At the r2SCAN meta-GGA level, Zr4BiSbP2 in P-6m2 shows a ρλ along the worst axis of 59.1 ×10⁻¹⁶ Ω m². According to r2SCAN meta-GGA, Ti2V2Al in C2/m has a ρλ along the worst axis of 37.7 ×10⁻¹⁶ Ω m². According to r2SCAN meta-GGA, Sr2Pt2Ga in Immm has a ρλ along the worst axis of 51.6 ×10⁻¹⁶ Ω m². According to r2SCAN meta-GGA, CaZrNi2As2 in P63/mmc has a ρλ along the worst axis of 44.1 ×10⁻¹⁶ Ω m². According to r2SCAN meta-GGA, Sr2Pd6PTe in Pmmn has a ρλ along the worst axis of 63.4 ×10⁻¹⁶ Ω m². According to r2SCAN meta-GGA, Ti2CuZn6 in Cmmm has a ρλ along the worst axis of 21.5 ×10⁻¹⁶ Ω m². According to r2SCAN+rVV10, BaSc2Bi2S in P4/mmm has a ρλ along the worst axis of 39.5 ×10⁻¹⁶ Ω m². According to r2SCAN meta-GGA, Nb2Co2Ir in P4/mbm has a ρλ along the worst axis of 26.1 ×10⁻¹⁶ Ω m². According to r2SCAN meta-GGA, Ca3Ni3Si2 in Pnma has a ρλ along the worst axis of 89.8 ×10⁻¹⁶ Ω m². At the r2SCAN meta-GGA level, CaCu6Al5 in Fddd shows a ρλ along the worst axis of 29.1 ×10⁻¹⁶ Ω m². According to r2SCAN meta-GGA, Pd8Se in I4/mmm has a ρλ along the worst axis of 10.6 ×10⁻¹⁶ Ω m². According to r2SCAN+rVV10, SrPtBi2 in Cmmm has a ρλ along the worst axis of 53.1 ×10⁻¹⁶ Ω m².